When CuPt-ordered GaP0.5As0.5 is calculated with PBE+D3 (remark: without LO-TO splitting), the highest optical phonon frequency at Γ is 348 cm^-1.

We ran DFT-PBEsol on InLaBaO4 in #107 and found that its electron effective mass is 0.65 m0.

When Si3GeN4SeO in #1 (-1.5% biaxial strain parallel to (100)) is calculated with revTPSS, the electron effective mass is 0.68 m0.

We ran DFT-PBE on Fe4Ni in C2/m and found that its enthalpy of formation is 0.1 eV atom⁻¹.

When Pd5Zr in #216 is calculated with DFT-PBEsol, the enthalpy of formation is -0.4 eV atom⁻¹.

We ran DFT-PBE on V5Sb3P in #193 and found that its largest single-site spin moment (m_max) is 0.640 μB.

When orthorhombic perovskite TiBaO3 (-1.5% biaxial strain parallel to (010)) is calculated with DFT-HSE06, the computed direct band gap is 3.712 eV. Measurements on unstrained TiBaO3 (tetragonal, P4mm) find a smallest direct gap of 3.13 eV (single crystal, 298 K, from k^2 extrapolation, optical absorption edge).

When SnCdI4 in #12 is calculated with GLLB-SC, the electron effective mass is 0.80 m0.

When MoNa2O4 in #227 (under uniaxial strain of +1% in the [001] direction) is calculated with LAK, the energy relative to the unstrained structure is 0.416 meV/atom and the tension-positive uniaxial stress is 1.049 GPa.

When Pb3S2Se in I4/mmm (+1% biaxial strain in the (001) plane) is calculated with PET-OMat-S (machine-learned potential), the lowest q = 0 optical phonon frequency ν_opt (minus sign if imaginary) is -46.49 cm^-1.

When In4N3P in #25 is calculated with r2SCAN+D3(BJ) (remark: doubtful: it includes the strain energy of another functional's geometry), the enthalpy of formation is -0.1 eV atom⁻¹.

When body-centered cubic Pt is calculated with DFT-r2SCAN, the density is 20.87 g/cm³, the average nearest-neighbor distance is 2.722 angstrom, the unit cell dimension a is 3.143 angstrom and the minimum distance from Pt to any other atom is 2.722 angstrom. When Pt (Fm-3m) is measured, the density is 21.45 g/cm³ (pure).